DFT (r2SCAN) run on Rb₂AgRhCl₆ in Fm3̄m, no. 225, (110) surface plane, film thickness 7.0 Å finished: ionization energy = 6.2 eV
hybrid DFT (HSE06) run on NaLi₄NBr₂ in R3̄m, no. 166, (112̄0) surface plane, film thickness 5.7 Å finished: ionization energy = 4.0 eV